With r²SCAN, we obtain for As2BeMgP2Pb2 (P1) a heat of formation of -0.2 eV/atom.

With GAM, we obtain for Ag2SrZn2Zr (P-3m1) a heat of formation of 0.1 eV/atom.

Calculations on Ti2SnPtSe8 (P2/m) with r2SCAN+D3(BJ) yield a heat of formation of -0.8 eV/atom.

With optB86b-vdW, we obtain for Mg3Cd2ZnSe6 (P3m1) (remark: doubtful: it includes the strain energy of another functional's geometry) a heat of formation of -0.9 eV/atom.